Within optB88-vdW on rev-vdW-DF2 geometries, an ordered monolayer of the phosphonic acid C11H25O4P (R-PO(OH)2 → RPO3H* + H*, R = 11-hydroxyundecyl, H* on a surface anion) on bare SnO2(110) in the rutile structure (4.66 molecules per nm², 2 per cell) (remark: not checked against measurements; sensitive to the slab's thickness; not every molecule is bonded to the surface; a proton has passed between the heads, so the equation gives their average form) is found to have a reaction energy per molecule (from the uncoated surface and the gas, negative if favourable) of -4.06 eV.

An ordered monolayer of the sulfonic acid C6H6O3S (R-SO3H → RSO3* + H*, R = phenyl, H* on a surface anion) on bare GaN(10-10) (3.04 molecules per nm², 1 per cell) was studied in optB88-vdW on rev-vdW-DF2 geometries (remark: not checked against measurements), where its reaction energy per molecule (from the uncoated surface and the gas, negative if favourable) equals -4.27 eV.